DFT results

Crystal  Symmetry  Method  Result
C₂Sb₃Sc₇  Cmmm  r²SCAN  Sc–C nearest-neighbor distance 2.22 Å; Sc–Sb nearest-neighbor distance 3.07 Å
CoNi14Ga  Amm2  r²SCAN  magnitude of the Ga quadrupole coupling constant 1.92 MHz; highest ν_NQR(Ga) 0.962 MHz
Lu₃NbO₇  P-1  r²SCAN  energy separation between the two highest valence bands 0.06 eV
Li₂Mg₃NpS₆  C2/m  r²SCAN  hole effective mass at 2° from the c axis 3.0 m_0; effective hole mass parallel to b 15 m_0; valence-band hole effective mass at an angle of 2° to the reciprocal axis a* 20 m_0
Ga₂GePd₅  Pbam  r²SCAN  heat of formation -0.56 eV per atom
CrN₄SrY₂  Cmcm  r²SCAN  B/G 1.73; longitudinal elastic wave velocity (vl) 6.77 km/s; shear sound velocity 3.87 km/s; average sound velocity 4.30 km/s; θ_Debye 522 K; minimum lattice thermal conductivity κ_min 1.3 W m-1 K-1
Fe₄Nb₄Si₇  I4/mmm  r²SCAN  density of electronic states at εF 0.50 per eV per atom
GeK₂S₄Zn  I-4  r2SCAN+rVV10  average K Bader charge 0.83 e; average Zn Bader charge 0.95 e; average Ge Bader charge 1.42 e; average S Bader charge -1.00 e
La₂Pd₄Sb₃Sc  P-4m2  r²SCAN  real part of the dielectric constant at a wavelength of 633 nm 3.9; dielectric loss factor ε″ at 633 nm wavelength 14
EuF₆Th  Cmme  r²SCAN  Th 5f PDOS per atom integrated over occupied states 0.6; normalized first moment of the occupied Th 5f projected density of states about the VBM -7.80 eV; F 2p PDOS per atom integrated over occupied states 5.5; normalized first moment of the occupied F 2p projected density of states about the VBM -7.75 eV
InMg₂Ni₂  Immm  r²SCAN  L* (CIELAB colour) 78; redness (a*) 2; b* coordinate in CIELAB colour space 5; colour coordinate C* (CIELAB) 5
Au4Zn5Al  C2/m  r²SCAN  density of electronic states at εF 0.22 per eV per atom
Ca₃N₇P₃  P2/c  r2SCAN shifted to the HSE06 gap  static index of refraction (electronic only) 2.04; optical dielectric constant 4.18; index of refraction at 589 nm 2.09; long-wavelength refractive-index anisotropy 0.052; birefringence at 589 nm 0.058; Abbe number 35
As₂Au₂BaSr  P-3m1  r2SCAN+rVV10  B0 64 GPa
AgBi₂Ca₃  Pnma  r2SCAN+rVV10  Ag-site Vzz 9.38 ×10²¹ V/m²; EFG asymmetry (Ag) 0.26
ILiO₆Sr₂  C2/m  HSE06  calculated band gap Eg 4.59 eV